Ti2NbHfO8 in Pmm2, No. 25, neutral V_Ti (site 2 of 2), supercell size: 24 atoms, reference: pure elements; r2SCAN; defect formation enthalpy ΔHf 10.0 eV
rock-salt CrN in Fm-3m, (001) surface, 18.2 Å film; HSE06 (remark: not the ground state; doubtful: this k-mesh is coarse for a metal); WF 4.1 eV
PtPdRh2O4 in P2/m, No. 10; MACE-MPA-0 (machine-learned potential); ΔE_mix vs. R-3m RhPdO2 and R-3m RhPtO2 21.00 meV atom⁻¹
Nb4TaGe3(1 0 0) surface in I4/mcm, No. 140, film 10.1 angstroms in thickness; PBEsol; density of states N(E) averaged over approximately EF ± 0.2 eV 0.828 states/eV per atom
Ti2CF2, neutral V_C in a sheet, calculated in a cell of 45 atoms; LDA; density of states N(E) averaged over approximately EF ± 0.4 eV 0.413 states/eV per atom
Al3GaInSb5 in Imm2, No. 44; PET-OMat-S (machine-learned potential); Debye temperature ΘD from the average sound velocity 244.7 K
La2IrRhAu in Pm; PBEsol+DMFT; largest lasting magnetic moment of any d shell in the paramagnetic regime 0.055 μ_B; largest instantaneous d-shell moment m_inst 1.197 μ_B; mass enhancement factor 1.028
D022 niobium trialuminide in I4/mmm, No. 139, Ru_Nb, 1/9 substitution; r2SCAN; density of states N(E) averaged over approximately EF ± 0.4 eV 0.198 states/eV per atom